Simulation summary

Pd6CoFe (space group P4/mmm), -0.75% (001) biaxial strain by rVV10 -> cell volume per atom 15 Å3/atom